Within r2SCAN with HSE06 band edges, an AuMo/a-ZrO2 stack (remark: a learned potential made the glass; doubtful) is found to have a hole barrier of 3.54 eV.

Within r2SCAN with hybrid band edges, the interface between a-AlBN2 and GaN (remark: a learned potential made the glass) is found to have a hole barrier of -0.473 eV.

Within r2SCAN with HSE06 band edges, a La3Ir/a-HfO2 stack (remark: a learned potential made the glass; doubtful) is found to have a hole barrier of 4.58 eV.

amorphous Ti0.8Si0.2O2 on 4H-SiC was studied in r2SCAN with hybrid band edges (remark: a learned potential made the glass), where its hole barrier equals 2.12 eV.

Y3Au on amorphous ZrO2 was studied in r2SCAN with HSE06 band edges (remark: a learned potential made the glass; doubtful), where its hole barrier equals 4.31 eV.

Within r2SCAN with hybrid band edges, the interface between a-TiO2 and GaN (remark: a learned potential made the glass) is found to have a hole barrier of 0.924 eV. When the interface of GaN with TiO2 is measured, the valence band offset is 0.09 eV (GaN's edge is the higher, oxidised Ti film, XPS).

Within r2SCAN with HSE06 band edges, a Hf3Ga/a-ZrO2 stack (remark: a learned potential made the glass; doubtful) is found to have a hole barrier of 4.22 eV.

Within r2SCAN with HSE06 band edges, an AlTa/a-Al2O3 stack (remark: a learned potential made the glass; doubtful) is found to have a hole barrier of 4.59 eV.

Within r2SCAN with HSE06 band edges, HfW on amorphous HfO2 (remark: a learned potential made the glass; doubtful) is found to have a hole barrier of 4.38 eV.

Within r2SCAN with hybrid band edges, the interface between a-Hf0.7Si0.3O1.71N0.19 and 4H-SiC (remark: a learned potential made the glass) is found to have a hole barrier of 1.77 eV.

Within r2SCAN+rVV10 with HSE06 band edges, the LaH2 (111)/PbTe (111) interface (remark: this method failed a lab check: a barrier's change between two metals on one substrate) is found to have a hole barrier of 1.04 eV.

amorphous Tm0.9Ti0.1O1.55 on GaN was studied in r2SCAN with hybrid band edges (remark: a learned potential made the glass; 4f levels left out), where its hole barrier equals 1.15 eV.

a Sb3Pt/a-Al2O3 stack was studied in r2SCAN with HSE06 band edges (remark: a learned potential made the glass; doubtful), where its hole barrier equals 3.67 eV.

amorphous Al0.7Pr0.3O1.5 on GaN was studied in r2SCAN with hybrid band edges (remark: a learned potential made the glass; 4f levels left out), where its hole barrier equals 1.03 eV.

Within r2SCAN with hybrid band edges, the interface between a-La2Si2O7 and GaN (remark: a learned potential made the glass) is found to have a hole barrier of 0.967 eV.

Within r2SCAN with HSE06 band edges, an Au3Ta/a-SiO2 stack (remark: a learned potential made the glass; doubtful) is found to have a hole barrier of 4.65 eV.